BLYP predicts that Mo₂RuNi (P4/mmm, tetragonal) has a volume of 15 Å³/atom.